O vacancy with 2 N in place of 2 O beside it near the interface of orthorhombic Hf0.5Zr0.5O2(100) on amorphous SiO2, 0.3 Å into the orthorhombic Hf0.5Zr0.5O2 from interface 1; r2SCAN (remark: one site in one model; shallow levels aren't counted; the defect moves or rebonds away from this site; includes a wider rearrangement of the stack; a more oxidized form may be more stable); thermodynamically stable charge state at E$_F$ = E$_{VBM}$ of orthorhombic Hf$_{0.5}$Zr$_{0.5}$O$_2$ 6 e; lowest-energy charge state with the Fermi level at the conduction-band minimum of orthorhombic Hf$_{0.5}$Zr$_{0.5}$O$_2$ -2 e